DFT results

Compound & Symmetry & System & Functional & Remark & Result & experiment \\
\hline
Y2Pt2Bi & P4/mbm & (100) surface, 15.8 Å film & r2SCAN+SOC & - & calculated band gap 0.00 eV & - \\
NbZrHf$_{2}$N$_{4}$ & Pmm2 & neutral Hf monovacancy (site 1 of 2), 32-atom host supercell, chemical potentials taken from the elemental phases & PET-OMAD-S (machine-learned potential) & - & formation energy 2.37 eV & - \\
(111) L12 GaPu$_{3}$ surface & - & film 7.7 angstroms in thickness & DFT-PBEsol & not the ground state & mean distance to the nearest neighbour 3.075 Å; distance between the film's outermost nuclei 5.135 Å; shortest distance between two atoms 3.053 Å & - \\
W$_{2}$V$_{2}$B$_{3}$C & Cm & - & rMS-RPBEl & doubtful: it includes the strain energy of another functional's geometry & energy of mixing from VWB2 and VWC2 in the Amm2 structure 114.1 meV/atom & - \\
(110) W$_{5}$V$_{3}$ surface & P4/mmm & film 10.9 angstroms in thickness & HISS & - & calculated band gap 0.00 eV & - \\
antifluorite Mg$_{2}$Ge & - & Ru at the Mg position, substitution level 1/32 & DFT (LDA) & doubtful: the moment doesn't fit the electron count, so bands are partly filled on this k-mesh & net spin moment of the cell 1 μB; largest spin moment on one atom 0.501 μB & - \\
Al$_{4}$CuNiRu$_{2}$ & I4mm & - & DFT-PBEsol & without LO-TO splitting & highest zone-center phonon frequency 385 cm-1 & - \\
BaLa2ZnS5 & I4/mcm & - & DFT-PBEsol & - & lattice constant a 7.878 Å; lattice constant c 13.51 Å & a = 7.982, c = 13.671 Å (tetragonal) \\
(11-20) Pd$_{2}$LaCaAs$_{2}$ surface & P-3m1 & film 8.6 angstroms in thickness & DFT-r2SCAN & - & mean distance to the nearest neighbour 2.645 Å; distance between the film's outermost nuclei 6.669 Å; shortest distance between two atoms 2.453 Å & - \\
RbNbCl6 & R-3m & - & DD-r2SCANH & - & calculated widest gap near the Fermi level 4.385 eV; calculated gap between filled and empty levels 4.385 eV & - \\
Pt$_{2}$Nb & Immm & Cr at the Nb position, substitution level 1/9 & DFT-HSE06 & - & substitution energy 1.60 eV & - \\
Hf$_{3}$Si$_{2}$ & P4/mbm & Cd at the Hf position (6-fold site), substitution level 1/18 & DFT-PBEsol & - & density of states within about 0.4 eV of the Fermi level 0.587 states/eV per atom & - \\